Crystal & Space group & Case & Functional & Remark & Result \\
\hline
Pt2Mo-type VNi₂ (001) & - & film 3.8 angstroms in thickness & GGA-PBE & - & work function 4.97 eV \\
fcc lanthanum(III) hydride (110) & - & film 9.7 angstroms in thickness & r2SCAN meta-GGA & - & electron affinity 1.51 eV \\
rhombohedral titanium tantalum niobium carbide (Ti₂TaNbC₄) & R3m, No. 160 & neutral Nb-on-Ti antisite (Nb_Ti) (site 2 of 2), 32-atom supercell, referenced to the pure elements & rev-vdW-DF2 & doubtful: it includes the strain energy of another functional's geometry & defect formation energy 0.57 eV \\
monoclinic Fe-Co-Ni compound Fe₃Co₂Ni₇ & P2/m, No. 10 & - & MEAM (force field) & - & bulk modulus 194 GPa \\
LiAg2Cd & Fm-3m & (110) surface, 9.1 Å film & GGA-PBE & - & computed band gap 0.00 eV \\
MoSiC2 & P63mc & (11-20) surface, 7.7 Å film & DFT-LDA & - & density of states within about 0.2 eV of the Fermi level 0.525 states/eV per atom \\
MgAg2 & Cmcm & (001) surface, 7.1 Å film & r2SCAN meta-GGA & doubtful: it includes the strain energy of another functional's geometry & surface energy 0.87 J/m² \\
LiNbO3-type lithium metatantalate (11-20) & - & film 7.8 angstroms in thickness & r2SCAN meta-GGA & doubtful: it includes the strain energy of another functional's geometry & surface energy 1.54 J/m² \\
hexagonal manganese iron antimonide (MnFeSb) & P-62m, No. 189 & - & GGA-PBEsol & - & energy of formation 0.16 eV per atom \\
trigonal In₃As₂Sb & P3m1, No. 156 & neutral As-site vacancy (V_As) (site 2 of 4), calculated in a cell of 36 atoms & GGA-PBEsol & doubtful & net spin moment of the cell 0.351 μB; largest spin moment on one atom 0.032 μB \\
trigonal MgSiN₂ (magnesium silicon nitride) & P3m1, No. 156 & - & GGA-PBE & - & lattice constant a 3.108 Å; lattice constant c 5.303 Å \\
rutile titanium(IV) oxide & - & neutral O interstitial (Oᵢ), calculated in a cell of 24 atoms & r2SCAN meta-GGA & - & largest shift of a host atom 0.546 Å \\
monoclinic TiGeSi (001) & C2/c, No. 15 & film 4.3 angstroms in thickness & r2SCAN meta-GGA & - & density of states within about 0.2 eV of the Fermi level 0.550 states/eV per atom \\
monoclinic ScTaO₄ (scandium orthotantalate) & P2₁, No. 4 & - & GGA-PBEsol & doubtful & hole mass (harmonic mean over directions) 3.362 m_e \\
rhombohedral scandium gallium oxide (ScGa₃O₆) & R3, No. 146 & - & DFT-LDA & doubtful: it includes the strain energy of another functional's geometry & energy of formation -2.55 eV per atom \\
rhombohedral CdZn₄S₄Se (11-20) & R3m, No. 160 & film 7.9 angstroms in thickness & GGA-PBE & - & surface energy 0.27 J/m² \\
hexagonal close-packed metallic silver (0001) & - & film 7.1 angstroms in thickness & GGA-PBE & doubtful & density of states within about 0.2 eV of the Fermi level 0.297 states/eV per atom \\
tetragonal W-Ta-Mo compound W₁₄TaMo & I-42m, No. 121 & - & r2SCAN meta-GGA & - & density 18.15 g/cm³; mean distance to the nearest neighbour 2.596 Å; lattice constant a 7.175 Å; lattice constant c 10.13 Å; mean distance from Mo to its 14 nearest neighbours 2.940 Å; mean distance from Ta to its 14 nearest neighbours 2.954 Å \\
LaPt2GeSi & - & (010) film, about 11 Å thick ({100} on the underlying tetragonal axes) & GGA-PBEsol & - & work function 4.08 eV \\
hexagonal cadmium(II) selenide & - & neutral Cd-site vacancy (V_Cd), calculated in a cell of 36 atoms & RPBE & doubtful: the moment doesn't fit the electron count, so bands are partly filled on this k-mesh & net spin moment of the cell 1.25 μB; largest spin moment on one atom 0.256 μB \\
GeBiSbSe₄ & - & neutral Se-on-Ge antisite (Se_Ge) in a sheet, calculated in a cell of 28 atoms & rev-vdW-DF2 & - & height between the outermost atoms 10.66 Å; mean outward shift of the defect site's first shell of neighbours 0.271 Å; largest shift of a host atom 0.283 Å \\
cubic beryllium nickel silicide (Be₄NiSi) & F-43m, No. 216 & - & GGA-PBEsol & doubtful & density of states within about 0.4 eV of the Fermi level 0.253 states/eV per atom \\
hexagonal SiGe & P-6m2, No. 187 & Si-site Fe (Fe_Si), substituted fraction x = 1/18 & r2SCAN meta-GGA & - & computed gap between filled and empty levels 0.000 eV \\
rhombohedral tantalum niobium carbide (Ta₄NbC₅) & R-3m, No. 166 & Ta-site Hf (Hf_Ta) (site 2 of 2), 25% Hf substitution & GGA-PBEsol & - & density of states within about 0.4 eV of the Fermi level 0.284 states/eV per atom \\